{"compound": "α-cristobalite SiO2(101) surface with 4.9 single silanol groups per nm²", "system": "band of the Hf-H stretch of HfH bonded to four O (one mode per cell) at the reacting site after the step O-Hf(OMe)3* → O-HfH(OMe)2* + H2C=O (earlier: Hf(OMe)4 monomer binds at O-H and loses OMe as MeOH), slab model with a cell area of 1.6 nm²", "method": "DFT-PBEsol", "remark": "not checked against measurements; another conformer than in r2SCAN+rVV10; the product may have lower forms; rough, from few k-points", "in-plane IR intensity per cell (x + y) [km/mol]": 73}